Computed values

Formula; Space group; System; Functional; Remark; Result
CdMgSSe; P3m1; (11-20) surface plane, 4.2 Å film; HSE12; -; calculated smallest direct gap 4.045 eV
full-Heusler Co2MnSi; -; Mn-site Au, 1 in 8; HSE06; doubtful: it includes the strain energy of another functional's geometry; substitution energy 1.58 eV
Ag8AuPt2; C2/m; (100) surface plane, 21.0 Å film; EAM (force field); -; surface energy 1.98 J/m2
Al6CuRu5; Immm; neutral interstitial O atom, 24-atom cell; HSE12s; -; density of states within about 0.4 eV of the Fermi level 0.248 states/eV per atom
Sn2La6NO; Fm-3m; -; LDA; -; density of states within about 0.4 eV of the Fermi level 0.690 states/eV per atom
NiCu3Te2Se2; Cmm2; -; revTPSS; -; density of states within about 0.4 eV of the Fermi level 0.742 states/eV per atom
Au2Si; Fm-3m; Si-site In, 1 in 16; r2SCAN; -; "lattice constant a 6.019 Å; mean distance from the doped site to its 8 nearest neighbours 2.847 Å; change in volume per atom 1.538 %"
Co4Fe; P-3m1; (10-10) surface plane, 8.5 Å film; HSE06; -; calculated band gap 0.00 eV
ZnLa3N; -; slab model of the (11-20) surface, about 11 Å thick (on the ordered crystal's own axes), with Nd for the outermost La; PBEsol; -; "density of states within about 0.2 eV of the Fermi level 1.426 states/eV per atom; spin polarisation near the Fermi level 44.34 %; largest spin moment on one atom 3.211 μB"
Si4C3Ge; Pmn2_1; -; r2SCAN+D3(BJ); -; formation energy 0.07 eV/atom
SrRbCl3; Pnma; (100) surface plane, 7.9 Å film; r2SCAN; -; "mean distance to the nearest neighbour 2.886 Å; distance between the film's outermost nuclei 6.643 Å; shortest distance between two atoms 2.758 Å"
Sn4SbP2; R-3m; -; TASK; doubtful; density of states within about 0.2 eV of the Fermi level 0.278 states/eV per atom
In3Zr; -; slab model of the (100) surface, about 11 Å thick; r2SCAN; -; density of states within about 0.2 eV of the Fermi level 0.672 states/eV per atom
TiNi4Au; F-43m; neutral H interstitial, 24-atom cell, from the pure elements; r2SCAN+rVV10; -; formation energy 0.33 eV
Ba3HfTi2O9; Amm2; -; r2SCAN; -; formation energy -3.55 eV/atom
NiRuTi2Ge2; Pmn2_1; (100) surface plane, 3.8 Å film; r2SCAN; -; surface energy 1.94 J/m2
BiAlO4; Cmmm; (100) surface plane, 6.5 Å film; PBEsol; -; electron affinity 7.14 eV
IrKCs2Br6; Fm-3m; -; r2SCAN; -; lattice constant a 11.22 Å
Zr2Al4C5; C2/m; Al-site Pb (site 1 of 2), 1 in 12; r2SCAN; -; "lattice constant a 5.830 Å; lattice constant b 3.366 Å; lattice constant c 14.00 Å; mean distance from the doped site to its 4 nearest neighbours 2.231 Å; change in volume per atom 2.924 %"
Ir3VY2; R-3m; -; r2SCAN; -; density of states within about 0.4 eV of the Fermi level 0.557 states/eV per atom
V6RhGa; Pm-3; neutral Rh vacancy, 32-atom cell, from the pure elements; SCAN+rVV10; doubtful: it includes the strain energy of another functional's geometry; formation energy 5.23 eV
ZrHf3N2; C2/m; N-site F (next to 4 Hf and 2 Zr), 1 in 12; SevenNet-0 (machine-learned potential); -; substitution energy 0.52 eV
Bi3Y4; I-43d; Bi-site Cd, 1 in 12; HSE03; -; density of states within about 0.4 eV of the Fermi level 0.850 states/eV per atom
La6SnO12; R-3; neutral La interstitial, 38-atom cell; HSEsol; -; density of states within about 0.4 eV of the Fermi level 0.635 states/eV per atom
Al3B2As5; R3m; (11-20) surface plane, 5.6 Å film; r2SCAN; -; ionization potential 4.61 eV
Ru3Pt; P63/mmc; Mn substituting for Ru, 16.7% Mn; HSE06; -; "density of states within about 0.4 eV of the Fermi level 0.648 states/eV per atom; spin polarisation near the Fermi level 11.39 %; net spin moment of the cell 1.458 μB; largest spin moment on one atom 3.982 μB"
CuPt4La2Si3; C222; Si-site Ge (5-fold site), 1 in 9; r2SCAN; -; "lattice constant a 6.082 Å; lattice constant b 6.108 Å; lattice constant c 9.908 Å; mean distance from the doped site to its 5 nearest neighbours 2.567 Å; change in volume per atom 0.607 %"
AlAu2Ti; Fm-3m; Au-site Cu, 1 in 16; HISS; -; density of states within about 0.4 eV of the Fermi level 0.315 states/eV per atom
RuCoNi; I4mm; -; HSE03; -; "density of states within about 0.2 eV of the Fermi level 0.453 states/eV per atom; spin polarisation near the Fermi level -19.41 %; largest spin moment on one atom 2.141 μB"
YPtAg2; I4/mmm; -; r2SCAN; -; volume 18.8 Å³/atom
In3Pd13; Amm2; In-site Zn (next to 1 In and 11 Pd), 1 in 6; r2SCAN; -; "lattice constant a 8.114 Å; lattice constant b 7.577 Å; lattice constant c 8.102 Å; mean distance from the doped site to its 12 nearest neighbours 2.778 Å; change in volume per atom -1.155 %"
Hf5N4; R-3m; (10-11) surface, 5.5 Å film; PBEsol; doubtful: the cells may differ in a second way, such as a distortion that only some of them made, so their differences needn't come from the stated change; density of states within about 0.2 eV of the Fermi level 0.660 states/eV per atom